DFT results

Compound & Space group & System & Method & Remark & Result \\
\hline
chromium iridium bromide (CrIrBr$_6$) & C2, #5 & - & HSE06 & - & calculated monolayer band gap 2.67 eV \\
cotunnite-type calcium difluoride & - & lithium substituting for calcium & r2SCAN with HSE06 band edges & - & FWHM at 300 K of the luminescence from electron capture by a centre of charge 0 1.07 eV \\
BaMg2Bi2 & P-3m1 & interstitial Bi, in the growth that favours it most & r2SCAN+rVV10 with HSE06 band edges & further charges may be stable & formation energy at the VBM for charge state -3 5.86 eV \\
Ba2Nb2TeO10 & Pbca & Ba migration by the interstitial mechanism, charge: 2, path: the easiest that leads in all three directions & r2SCAN on a learned potential's paths & - & migration barrier E$_m$ for 3D percolation 4.12 eV \\
baddeleyite (zirconium oxide) & - & germanium–strontium defect pair ($\mathrm{Ge_{Zr}}$–$\mathrm{Sr_{Zr}}$) & r2SCAN & - & E$_{rel}$ (lowest found at r = 4.56 Å, q = -2, zero at the nearest pair) 0.67 eV \\
3C-gallium monophosphide & - & gallium antisite on the phosphorus site & r2SCAN with HSE06 band edges & - & emission FWHM at 300 K for hole capture in charge state -2 0.26 eV \\
rubidium yttrium scandium telluride (Rb$_2$YScTe$_4$) & P2/m, #10 & zirconium substituting for yttrium, growth conditions most conducive to defect formation & r2SCAN+rVV10 with HSE06 band edges & - & formation energy at the VBM for charge state +1 -0.93 eV; formation energy at the VBM for charge state 0 0.27 eV; formation energy at the VBM for charge state -1 1.93 eV; formation energy at the VBM for charge state -2 3.93 eV \\
cesium erbium cadmium telluride (CsErCdTe$_3$) & Cmcm, #63 & erbium antisite on the cadmium site, growth conditions most conducive to defect formation & r2SCAN+rVV10 with HSE06 band edges & further charges may be stable & formation energy at the VBM for charge state +1 0.05 eV; formation energy at the VBM for charge state -1 4.09 eV \\
alpha-BaSn(PO$_4$)$_2$(001) & - & a half layer of Ba termination above O, from the bulk band edges & r2SCAN & - & EA -0.4 eV \\
β-Si3N4 & P63/m & C on N's site next to a vacancy of N & HSE06 & C_N–v_N(-4) may not be converged; at or just beyond a band edge in HSE06 & E(3−/4−) - E$_{VBM}$ 5.89 eV; E$_{CBM}$ - E(3−/4−) -0.12 eV \\
CeCoAl intermetallic & C2/m, #12 & (20-1) slab, Ce termination above Al & r2SCAN & - & E$_{vac}$ − E$_F$ 2.5 eV \\
Na$_2$Nb$_2$(P$_2$O$_7$)$_3$(11-20) & P6$_3$/m, #176 & 4 O termination above 2 O (out of P$_2$O$_2$), a half layer of O, 2 P (out of P$_2$O$_2$) and P$_4$O, from the bulk band edges & r2SCAN & - & EA 7.2 eV \\
aluminum orthovanadate(010) & P-1, #2 & O termination above AlVO (out of Al$_2$VO$_2$), O and O, from the bulk band edges & HSE06 & - & EA 3.9 eV \\
chalcopyrite magnesium germanium diarsenide & - & $\mathrm{Vac_{Mg}}$ migration, ion charge: 2, path: the easiest & HSE06 on a learned potential's paths & - & migration barrier E$_m$ 0.73 eV \\
pyrite-type MgSe$_2$ & - & sulfur substituting for selenium & r2SCAN with HSE06 band edges & - & E(0/1−) - E$_{VBM}$ 2.13 eV; E$_{CBM}$ - E(0/1−) 0.51 eV; E(1−/2−) - E$_{VBM}$ 2.40 eV; E$_{CBM}$ - E(1−/2−) 0.24 eV \\
Mo(S$_{0.9395}$Te$_{0.0605}$)$_2$ & R3m, #160 & random alloy & r2SCAN+rVV10 & - & V/N 19 Å³ per atom \\